| crystal | symmetry | method | result | experiment |
|---|---|---|---|---|
| VOs7 | P-6m2 | DFT-r2SCAN | D<sub>calc</sub> 20.50 g/cc; cohesive energy of the solid 7.70 eV per atom; DOS at E<sub>F</sub> 0.69 per eV per atom | - |
| Mg2SnO4 | P4122 | DFT-r2SCAN | D<sub>calc</sub> 4.76 g/cc; decomposition energy (negative if stable) -11 meV atom⁻¹; cohesive energy of the solid 5.09 eV per atom | Mg2SnO4 (Fd-3m): density = 4.74 g/cm³ |
| Au5 Pd4 | C2/m | DFT-r2SCAN | D<sub>calc</sub> 15.95 g/cc; decomposition energy (negative if stable) -1 meV atom⁻¹; cohesive energy of the solid 3.83 eV per atom; DOS at E<sub>F</sub> 0.30 per eV per atom | - |
| Sn1 Ti2 V1 | P4<sub>2</sub>/mmc | DFT (LDA) | D<sub>calc</sub> 6.94 g/cc; decomposition energy (negative if stable) 75 meV atom⁻¹; DOS at E<sub>F</sub> 1.99 per eV per atom | - |
| SrPbSn2 | R-3m | DFT-r2SCAN | D<sub>calc</sub> 7.25 g/cc; decomposition energy (negative if stable) 40 meV atom⁻¹; cohesive energy of the solid 3.20 eV per atom; DOS at E<sub>F</sub> 0.42 per eV per atom | - |
| alpha-titanium nitride bromide | Pmmn | rev-vdW-DF2 | D<sub>calc</sub> 4.28 g/cc; decomposition energy (negative if stable) -18 meV atom⁻¹ | - |
| La1 Pt2 Si2 | I4/mmm | DFT-r2SCAN | D<sub>calc</sub> 10.58 g/cc; decomposition energy (negative if stable) 101 meV atom⁻¹; cohesive energy of the solid 6.01 eV per atom; DOS at E<sub>F</sub> 0.55 per eV per atom | - |
| Ba1 F4 Pd1 | I4/mcm | r2SCAN+rVV10 | D<sub>calc</sub> 5.20 g/cc; decomposition energy (negative if stable) -2 meV atom⁻¹; cohesive energy of the solid 4.52 eV per atom | density = 5.16 g/cm³ (KBrF4 type, X-ray) |